Simulation summary

Formula & Method & Remark & Result \\
\hline
I2 adsorbed on Al-terminated γ-TiAl(110) & rev-vdW-DF2 & - & change in zero-point energy upon adsorption 0.01 eV; net charge of the adsorbed species by Bader analysis -0.84 e; ΔΦ (after minus before adsorption) at one adsorbate per 1.37 nm² 1.29 eV; largest harmonic frequency of the adsorbed species 121 cm-1 \\
C2H4 adsorbed on the Ru (10-15) facet & rev-vdW-DF2 & - & change in zero-point energy upon adsorption 0.02 eV; net charge of the adsorbed species by Bader analysis -0.24 e; ΔΦ (after minus before adsorption) at one adsorbate per 1.35 nm² -0.23 eV; largest harmonic frequency of the adsorbed species 3083 cm-1 \\
CH3CHCHC(CH3)O adsorbed on Si-terminated CoSi2(111) & rev-vdW-DF2 & - & change in zero-point energy upon adsorption 0.04 eV; net charge of the adsorbed species by Bader analysis -1.34 e; ΔΦ (after minus before adsorption) at one adsorbate per 1.12 nm² -0.65 eV; largest harmonic frequency of the adsorbed species 3020 cm-1 \\
AlHBr2 adsorbed on Al/Sc-terminated Al3Sc(111) & rev-vdW-DF2 & some starts fell apart, so it may be short-lived & change in zero-point energy upon adsorption 0 eV; net charge of the adsorbed species by Bader analysis -0.91 e; ΔΦ (after minus before adsorption) at one adsorbate per 1.16 nm² 0.32 eV; largest harmonic frequency of the adsorbed species 1864 cm-1 \\
SiCl3CH3 adsorbed on Mo(110) & rev-vdW-DF2 & - & change in zero-point energy upon adsorption 0 eV; net charge of the adsorbed species by Bader analysis -0.11 e; ΔΦ (after minus before adsorption) at one adsorbate per 1.12 nm² -0.77 eV; largest harmonic frequency of the adsorbed species 3032 cm-1 \\
Si2H6 adsorbed on Si-terminated Mo3Si(110) & rev-vdW-DF2 & an adsorbate has partly split & change in zero-point energy upon adsorption 0.02 eV; net charge of the adsorbed species by Bader analysis -0.54 e; ΔΦ (after minus before adsorption) at one adsorbate per 1.35 nm² 0.00 eV; largest harmonic frequency of the adsorbed species 2114 cm-1 \\
C(CH2CH3)CH2CH2CH2CH ring adsorbed on Ni/Si-terminated NiSi(111) & rev-vdW-DF2 & - & change in zero-point energy upon adsorption 0.02 eV; net charge of the adsorbed species by Bader analysis -1.13 e; ΔΦ (after minus before adsorption) at one adsorbate per 1.16 nm² -0.56 eV; largest harmonic frequency of the adsorbed species 3010 cm-1 \\
CH3CCH–ScSi(010) adsorption system (scandium/silicon surface termination, Miller indices in the c < a < b setting) & rev-vdW-DF2 & - & change in zero-point energy upon adsorption 0.03 eV; net charge of the adsorbed species by Bader analysis -2.10 e; ΔΦ (after minus before adsorption) at one adsorbate per 1.16 nm² 0.10 eV; largest harmonic frequency of the adsorbed species 2946 cm-1 \\
SiCl2I2 adsorbed on the Si-terminated (10-11) surface of hexagonal MoSi2 & rev-vdW-DF2 & - & change in zero-point energy upon adsorption 0.02 eV; net charge of the adsorbed species by Bader analysis 0.01 e; ΔΦ (after minus before adsorption) at one adsorbate per 1.07 nm² -0.16 eV; largest harmonic frequency of the adsorbed species 567 cm-1 \\
CH2CNH adsorbed on the Cu (111) facet & rev-vdW-DF2 & - & change in zero-point energy upon adsorption 0.05 eV; net charge of the adsorbed species by Bader analysis -0.67 e; ΔΦ (after minus before adsorption) at one adsorbate per 0.9 nm² -0.44 eV; largest harmonic frequency of the adsorbed species 3259 cm-1 \\
SiBr3Cl/TiSi(210) (Si termination, lattice parameters b < c < a) & rev-vdW-DF2 & - & change in zero-point energy upon adsorption 0.01 eV; net charge of the adsorbed species by Bader analysis -0.13 e; ΔΦ (after minus before adsorption) at one adsorbate per 0.97 nm² -0.32 eV; largest harmonic frequency of the adsorbed species 553 cm-1 \\
H2O on the mixed aluminum/rhodium-terminated RhAl (110) surface & rev-vdW-DF2 & - & change in zero-point energy upon adsorption 0.07 eV; net charge of the adsorbed species by Bader analysis -0.10 e; ΔΦ (after minus before adsorption) at one adsorbate per 1.01 nm² -0.57 eV; largest harmonic frequency of the adsorbed species 3581 cm-1 \\